Simulation summary

crystal, system, theory, remark, E_ads before reaction (negative = bound) [eV], "reaction energy ΔE, separated reactants → product [eV]"
clean Ge(111)-2×2 with adatoms, "reaction Si2H6(g) → Si2H5* + H* (dissociative adsorption; Si2H5 goes to the Ge rest atom and H to the Ge adatom) at an adatom and the nearest rest atom (bare Ge and bare Ge), 1.66 nm² cell", rev-vdW-DF2//r²SCAN+rVV10, not checked against measurements, -0.36, -0.72